First-principles data

## BaSr$_2$O$_3$ (space group P$\bar{3}$m1), ordering with P3m1 symmetry, 17% of pairs unlike
DFT (PBE) results
remark: doubtful: it includes the strain energy of another functional's geometry
energy difference ΔE with respect to the P$\bar{3}$m1 arrangement having 33% dissimilar-atom pairs: -0.364 meV/atom

## Sc2AlN3 (space group P-3m1), P3m1 order with 17% unlike pairs
MACE-MPA-0 (machine-learned potential) results
energy difference ΔE with respect to the P$\bar{3}$m1 arrangement having 33% dissimilar-atom pairs: 15.43 meV/atom